amorphous SiO2 surface with an F coverage of 4.1 nm⁻², etch step (*O)SiF3 + CF3(g) → *OCF3 + SiF3(g) (CF3• breaking the last Si-O back bond, from the O side; once the site has reacted with 1 HF), at a site where one Si atom starts bonded to F at 1.56, F at 1.56, F at 1.57, O at 1.60 Å, 1.45 nm² cell
functional: ωB97M-V//r2SCAN+rVV10
remark: not checked against measurements; includes a rearrangement after desorption; one patch of a glass that a learned potential made; one site of one small amorphous model; the surface is metastable, as it has a lower form
E_des of the gaseous product: -0.22 eV